Simulation summary

* Cs3Ag2ScF9 in P-3m1: r²SCAN plasma frequency 0.51 eV, rms Fermi velocity 0.92 ×10⁵ m/s, resistivity times mean free path 211 ×10⁻¹⁶ Ω m², lowest plasma frequency 0.28 eV, highest plasma frequency 0.59 eV, resistivity times mean free path along best axis 170 ×10⁻¹⁶ Ω m²
* SrTa2S6 in C2/m: r2SCAN+rVV10 quadrupole coupling size (Ta) 850 MHz, highest NQR line (Ta) 177 MHz
* Ti4GaSnC2 in P-6m2: r²SCAN mean Bader basin volume (Ti) 9.8 Å³, mean Bader basin volume (Ga) 22.5 Å³, mean Bader basin volume (Sn) 25.4 Å³, mean Bader basin volume (C) 13.5 Å³
* RbLiSnS2 in C2/m: r2SCAN+SOC r2SCAN gap with the coupling 1.70 eV